Calculations on a single Ir adatom on W(110), with half a layer of O in threefold hollows (2×1) with r²SCAN+rVV10 (remark: this method missed its lab check on metal adatoms) yield an E_ads (vs. isolated atom, negative = bound) of -6.795 eV.
With RPBE, we obtain for an isolated Ru adatom on Cu(111) with 25% Au in the top layer (remark: the same calculation in r2SCAN+rVV10 missed its lab check on metal adatoms; the added element's arrangement is assumed) an E_ads (vs. isolated atom, negative = bound) of -2.701 eV.
With RPBE, we obtain for Mo/Ru(10-10) (single adatom) (remark: the same calculation in r2SCAN+rVV10 missed its lab check on metal adatoms; the program warned about an electronic state; the slab's magnetism may be an artefact) an E_ads (vs. isolated atom, negative = bound) of -4.952 eV.
Calculations on W/Mo(100) (single adatom) with RPBE (remark: the same calculation in r2SCAN+rVV10 missed its lab check on metal adatoms) yield an E_ads (vs. isolated atom, negative = bound) of -7.008 eV.